Computed values

1. GaAu8Mg2 (Immm, #71): DFT (r2SCAN) formation enthalpy -0.31 eV per atom
2. TiAgGa2 (P4/mmm): DFT (r2SCAN) formation enthalpy -0.28 eV per atom
3. ZnAg2Sr8 (Cm, #8): DFT (r2SCAN) formation enthalpy -0.07 eV per atom
4. In4Rh5V (P4/mmm, #123): DFT (r2SCAN) formation enthalpy -0.47 eV per atom
5. TaLaN3 (Cm, #8): DFT (r2SCAN) formation enthalpy -1.37 eV per atom
6. CeGa3B4O12 (R32, #155): r2SCAN+U formation enthalpy -2.68 eV per atom
7. VCo2Si (P4/mmm, #123): DFT (r2SCAN) formation enthalpy -0.31 eV per atom
8. Ni2Hf2Sb (P4/mbm, #127): DFT (r2SCAN) formation enthalpy -0.57 eV per atom
9. NaAgMnBr6 (P312): r2SCAN+U+rVV10 formation enthalpy -0.84 eV per atom
10. Zn9Ag2Sc (R-3m, #166): DFT (r2SCAN) formation enthalpy -0.15 eV per atom
11. Ti2Ni2Sn (P4/mbm): DFT (r2SCAN) formation enthalpy -0.47 eV per atom
12. CrMoW (P3m1, #156): DFT (r2SCAN) formation enthalpy 0.14 eV per atom
13. Cr5UP3 (P21/m, #11): DFT (r2SCAN) formation enthalpy -0.57 eV per atom
14. CoNa5H8 (Cmmm, #65): DFT (r2SCAN) formation enthalpy -0.26 eV per atom
15. TlSeS2 (P1): r2SCAN+rVV10 formation enthalpy -0.11 eV per atom
16. Bi2FeGaO6 (Cm): r2SCAN+U formation enthalpy -1.64 eV per atom